{"formula": "Pt2AuSn4", "sg": "R-3m", "xc": "PET-OMat-S (machine-learned potential)", "bulk modulus [GPa]": 91}
{"formula": "RbClF6", "sg": "R-3m", "xc": "SevenNet-0 (machine-learned potential)", "remark": "doubtful: it relaxed to a cell whose proportions differ from the given one's by over 8%", "E_form [eV/atom]": -1.2}